DFT results

When the (010) surface of NbPd2 (Immm) (11.7 Å film) is calculated with DFT-r2SCAN, the near-Fermi-level density of states (DOS, window half-width ≈ 0.2 eV) is 0.829 states/eV per atom.
We ran BLYP on a neutral Ni-site vacancy (site 3 of 3) in Ni3Ca2P4 (P-4m2) (36-atom host supercell, chemical potentials taken from the elemental phases) (remark: doubtful: it includes the strain energy of another functional's geometry) and found that its E_f is 0.90 eV.